The band of the antisymmetric Si-O stretch of O bonded to two Si (one mode per cell) at the reacting site after the step O-H* + SiPh(OMe)3 → O-SiPh(OMe)2* + MeOH on α-cristobalite SiO2(101) with 4.9 single silanols per nm² (1.6 nm² cell) was studied in r²SCAN+rVV10 (remark: such values missed their lab check in r2SCAN+rVV10; the product may have lower forms), where its harmonic frequency equals 1162 cm⁻¹ and its ω_harm (D in place of H) equals 1163 cm⁻¹.
Within r²SCAN molecular dynamics, one impact of a neutral 14.3 eV Xe atom on bare Pt(111) (incident at 45° from the normal, on a line that passes 0.44 Å from Pt at the top and 1.89 Å from Pt at the top, slab at 0 K, depths below the host's highest atom, negative above it) (remark: one trajectory, not a mean) is found to have a projectile d_NN (t = 91.1 fs) of 1.98 Å, a projectile d_NN (t = 95.2 fs) of 1.96 Å, a projectile d_NN (t = 142.1 fs) of 3.32 Å, a projectile d_NN (t = 165.1 fs) of 3.54 Å, a projectile d_NN (t = 188 fs) of 3.77 Å and a projectile d_NN (t = 233.9 fs) of 4.47 Å.
Within PBE0-D3(BJ)//ωB97X-D3(BJ), the gas-phase ion-pair formation e⁻ + P(vinyl)3 → P(vinyl)2⁺ + C2H3⁻ + e⁻ (remark: not checked against measurements) is found to have a thermodynamic threshold (T = 0 K) of 9.98 eV.
CO adsorbed on Rh(111) was studied in detailed balance with unit sticking on r²SCAN+rVV10//rev-vdW-DF2 (remark: the same calculation in rev-vdW-DF2 missed its lab check on binding energies; the slab's lower magnetic state isn't used), where its log10(k_d/s⁻¹) for desorption at 200 °C equals -7.8, its log10(k_d/s⁻¹) for desorption at 300 °C equals -3.7 and its log10(k_d/s⁻¹) for desorption at 400 °C equals -0.8.